DFT results

Task: estimate the GGA-PBEsol result for Cl randomly substituted for C in TaC in Fm-3m (c = 2.9/100 per lattice site, or 6% relative to C sites only).
Answer: closest Cl···Cl contact 2.77 Å, smallest separation between any chlorine atom and its nearest carbon neighbour 2.97 Å, smallest separation between any chlorine atom and its nearest tantalum neighbour 2.33 Å, closest C···C contact 2.97 Å, smallest separation between any carbon atom and its nearest tantalum neighbour 1.99 Å and closest Ta···Ta contact 2.78 Å

Task: estimate the GGA-PBEsol result for Cl randomly substituted for Rh in RhAl in Pm-3m (c = 2.8/100 per lattice site, or 6% relative to Rh sites only) (remark: many defects may have changed form on relaxing).
Answer: closest Cl···Cl contact 2.70 Å, smallest separation between any chlorine atom and its nearest rhodium neighbour 2.43 Å, smallest separation between any chlorine atom and its nearest aluminum neighbour 2.29 Å, closest Rh···Rh contact 2.89 Å, smallest separation between any rhodium atom and its nearest aluminum neighbour 2.42 Å and closest Al···Al contact 2.75 Å